First-principles data

YTiN [P4/nmm] by r2SCAN => magnetic moment 0.00 μB/atom
InScSe3 [I41/amd, No. 141] by r²SCAN+rVV10 => magnetic moment 0.00 μB/atom
AlGaAg2O4 [P-3m1, No. 164] by r2SCAN => magnetic moment 0.00 μB/atom
WMo2O7 [P21] by r²SCAN+rVV10 (remark: the magnetic order is undecided) => magnetic moment 0.00 μB/atom